First-principles data

formula & case & method & remark & quadrupole coupling C_Q of ²H [MHz] & field-gradient asymmetry η \\
\hline
low-density amorphous structure of InGaZnO$_4$ at 4.75 grams per cubic centimetre & H atom (of a hydroxyl; nearest O at 0.982 and 1.92 Å; its O has Zn at 2.02 Å (which has 4 O), In at 2.09 Å (5 O)) at interstitial H (charge -1; as a hydroxyl; nearest metals Zn at 2.4 Å, In at 2.6 Å, In at 2.6 Å, In at 2.9 Å and Zn at 3.2 Å) & DFT-r2SCAN & such values missed their lab check, which had only other elements; a learned potential made the glass; it may ionize in a larger cell; metals trap two of the electrons, and in HSE06 such forms are almost never as stable as charge +1 & 0.242 & 0.04 \\